{"formula": "PdRh2Si2", "sg": "P4/mbm", "xc": "HSE06", "calculated bandgap [eV]": 0.00}
{"formula": "ZnPd4Ti4 (001)", "sg": "I4/mmm", "case": "t_film = 3.8 Å", "xc": "PBEsol", "calculated bandgap [eV]": 0.00}